Simulation summary

Q: What does ωB97M-V//r2SCAN+rVV10 give for MeOH adsorbed on bare α-quartz SiO2(0001), closed by siloxane bridges (adsorbed as the whole molecule, 0.70 per square nanometre) (remark: not checked against measurements)?
A: The adsorption energy (negative if bound) is -0.28 eV.